We ran rev-vdW-DF2 on CCHCHCCHCO* on Rh(211) and found that its shortest bond from adsorbate C to surface Rh is 1.99 Å, its shortest bond from adsorbate O to surface Rh is 2.14 Å, its longest C-C bond length within the adsorbate is 1.46 Å and its C-O bond length within the adsorbate is 1.28 Å.